Task: estimate the PBEsol result for Sb$_{2}$AlP$_{3}$ in Cm, monoclinic.
Answer: calculated density 5.079 g cm⁻³, average nearest-neighbor distance 2.578 angstrom, lattice parameter a 12.02 angstrom, b-axis length 5.401 angstrom, cell parameter along the c axis 3.864 angstrom and ∠(a, c) of the conventional cell 108.6 deg

Q: What does r²SCAN give for Pt$_{6}$GaPb in P4/mmm, tetragonal?
A: The calculated density is 18.65 g cm⁻³, the average nearest-neighbor distance is 2.761 angstrom, the lattice parameter a is 4.007 angstrom, the cell parameter along the c axis is 8.024 angstrom and the average of the 12 shortest interatomic distances from the Pb site is 2.903 angstrom.

Q: What does PBEsol give for ReAuZn2 in P4/mmm?
A: The calculated density is 14.60 g cm⁻³, the average nearest-neighbor distance is 2.697 angstrom, the lattice parameter a is 2.697 angstrom, the cell parameter along the c axis is 8.040 angstrom and the average of the 12 shortest interatomic distances from the Re site is 2.720 angstrom.

Task: estimate the r²SCAN result for Sr$_{3}$Hf$_{2}$TiO$_{9}$ in P4/mmm, tetragonal.
Answer: calculated density 6.775 g cm⁻³, average nearest-neighbor distance 2.163 angstrom, lattice parameter a 4.056 angstrom, cell parameter along the c axis 12.09 angstrom and average of the 6 shortest interatomic distances from the Ti site 1.990 angstrom

Q: What does r²SCAN give for ScInGa$_{2}$Se$_{6}$ in P-3m1, trigonal?
A: The calculated density is 5.165 g cm⁻³, the average nearest-neighbor distance is 2.568 angstrom, the lattice parameter a is 3.948 angstrom, the cell parameter along the c axis is 18.41 angstrom and the mean first-shell distance ⟨R⟩ for the Se site is 2.715 angstrom.

Q: What does PBE give for Li$_{3}$Mg$_{5}$ in P3m1, trigonal?
A: The calculated density is 1.355 g cm⁻³, the average nearest-neighbor distance is 3.088 angstrom, the lattice parameter a is 3.155 angstrom, the cell parameter along the c axis is 20.23 angstrom and the average of the 12 shortest interatomic distances from the Mg site is 3.147 angstrom.

Q: What does PBE give for MgZnSi$_{2}$O$_{6}$ in R3, rhombohedral?
A: The calculated density is 4.343 g cm⁻³, the average nearest-neighbor distance is 1.838 angstrom, the lattice parameter a is 4.805 angstrom, the cell parameter along the c axis is 13.87 angstrom and the average of the 6 shortest interatomic distances from the Si site is 1.819 angstrom.

Q: What does PBE give for Li$_{8}$RhO$_{6}$ in P6$_{3}$cm, hexagonal?
A: The calculated density is 2.883 g cm⁻³, the average nearest-neighbor distance is 1.935 angstrom, the lattice parameter a is 5.609 angstrom, the cell parameter along the c axis is 10.76 angstrom and the average of the 4 shortest interatomic distances from the Rh site is 1.977 angstrom.

Task: estimate the PBE result for ilmenite-type zinc metasilicate in R-3, rhombohedral.
Answer: calculated density 5.026 g cm⁻³, average nearest-neighbor distance 1.834 angstrom, lattice parameter a 4.808 angstrom, cell parameter along the c axis 14.01 angstrom and shortest Zn nearest-neighbor distance 1.998 angstrom
In experiments on ZnSiO3 (R-3), the density is 5.253 g/cm³ (ilmenite, X-ray density, powder X-ray diffraction) and a = 4.746, c = 13.757 Å (ilmenite).

Task: estimate the PBEsol result for Cd$_{6}$S$_{4}$TeSe in R3, rhombohedral.
Answer: calculated density 5.262 g cm⁻³, average nearest-neighbor distance 2.550 angstrom, lattice parameter a 7.308 angstrom, cell parameter along the c axis 20.66 angstrom and average of the 4 shortest interatomic distances from the Cd site 2.588 angstrom

Task: estimate the PBEsol result for HfTi in R-3m.
Answer: calculated density 9.761 g cm⁻³, average nearest-neighbor distance 2.993 angstrom, lattice parameter a 3.024 angstrom, cell parameter along the c axis 14.58 angstrom and shortest Ti nearest-neighbor distance 2.993 angstrom

Q: What does PBEsol give for HfSnS$_{4}$ in P-4m2, tetragonal?
A: The calculated density is 5.641 g cm⁻³, the average nearest-neighbor distance is 2.500 angstrom, the lattice parameter a is 4.327 angstrom, the cell parameter along the c axis is 6.689 angstrom and the average of the 4 shortest interatomic distances from the Sn site is 2.540 angstrom.

Q: What does PBEsol give for ZrW$_{2}$N$_{3}$ in I4/mmm, tetragonal?
A: The calculated density is 13.17 g cm⁻³, the average nearest-neighbor distance is 2.131 angstrom, the lattice parameter a is 3.102 angstrom, the cell parameter along the c axis is 13.13 angstrom and the average of the 6 shortest interatomic distances from the W site is 2.177 angstrom.

Q: What does PBE give for Cu2ZnSnSe4 in Ama2?
A: The calculated density is 5.397 g cm⁻³, the average nearest-neighbor distance is 2.454 angstrom, the lattice parameter a is 8.141 angstrom, the b-axis length is 8.218 angstrom and the cell parameter along the c axis is 11.54 angstrom.
In experiments on Cu2ZnSnSe4 (tetragonal, I-4), the density is 5.689 g/cm³.

Q: What does PBE give for Cu2ScGaO4 in P-3m1?
A: The calculated density is 5.204 g cm⁻³, the average nearest-neighbor distance is 1.908 angstrom, the lattice parameter a is 3.129 angstrom, the cell parameter along the c axis is 11.51 angstrom and the average of the 6 shortest interatomic distances from the Sc site is 2.097 angstrom.

Task: estimate the PBEsol result for CuAu-ordered In$_{0.5}$Ga$_{0.5}$Sb in P-4m2, tetragonal.
Answer: calculated density 5.628 g cm⁻³, average nearest-neighbor distance 2.707 angstrom, lattice parameter a 4.468 angstrom, cell parameter along the c axis 6.326 angstrom and average of the 4 shortest interatomic distances from the Sb site 2.739 angstrom

Task: estimate the PBEsol result for Si$_{2}$CGe in P3m1, trigonal (at 8 GPa).
Answer: calculated density 4.355 g cm⁻³, average nearest-neighbor distance 2.059 angstrom, shortest C–X distance (X in the first shell) 1.812 angstrom, longest C bond length in the first coordination shell 1.935 angstrom and relative volume variation -9.702 %

Task: estimate the PBE+D3(BJ) result for TaReS$_{3}$Se in P3m1, trigonal.
Answer: calculated density 8.225 g cm⁻³, average nearest-neighbor distance 2.446 angstrom, lattice parameter a 3.277 angstrom, cell parameter along the c axis 11.77 angstrom and average of the 6 shortest interatomic distances from the Re site 2.456 angstrom

Task: estimate the r²SCAN result for Cu2GeO4 in I-42m.
Answer: calculated density 5.386 g cm⁻³, average nearest-neighbor distance 1.824 angstrom, lattice parameter a 5.236 angstrom, cell parameter along the c axis 5.931 angstrom and average of the 4 shortest interatomic distances from the Ge site 1.774 angstrom

Task: estimate the PBEsol result for In$_{3}$Ga$_{4}$As$_{7}$ in R3m, rhombohedral.
Answer: calculated density 5.430 g cm⁻³, average nearest-neighbor distance 2.498 angstrom, lattice parameter a 4.134 angstrom, cell parameter along the c axis 71.14 angstrom and average of the 4 shortest interatomic distances from the As site 2.536 angstrom

Q: What does PBEsol give for CsAuO2 in P63/mmc?
A: The calculated density is 9.078 g cm⁻³, the average nearest-neighbor distance is 2.415 angstrom, the lattice parameter a is 3.571 angstrom, the cell parameter along the c axis is 11.99 angstrom and the average of the 6 shortest interatomic distances from the Au site is 2.223 angstrom.

Q: What does rev-vdW-DF2 give for In$_{3}$AlB$_{2}$N$_{6}$ in Amm2, orthorhombic?
A: The calculated density is 4.332 g cm⁻³, the average nearest-neighbor distance is 1.773 angstrom, the lattice parameter a is 6.069 angstrom, the b-axis length is 2.927 angstrom, the cell parameter along the c axis is 20.59 angstrom and the average of the 3 shortest interatomic distances from the In site is 2.030 angstrom.

Q: What does PBE give for ordered AlSb$_{0.25}$As$_{0.75}$ in P-43m, cubic?
A: The calculated density is 3.755 g cm⁻³, the average nearest-neighbor distance is 2.523 angstrom, the lattice parameter a is 5.858 angstrom and the average of the 4 shortest interatomic distances from the Al site is 2.538 angstrom.

Q: What does PBE give for ordered Cs$_{0.5}$K$_{0.5}$Au in P4/mmm, tetragonal?
A: The calculated density is 6.413 g cm⁻³, the average nearest-neighbor distance is 3.542 angstrom, the lattice parameter a is 4.231 angstrom, the cell parameter along the c axis is 8.187 angstrom and the average of the 8 shortest interatomic distances from the K site is 3.453 angstrom.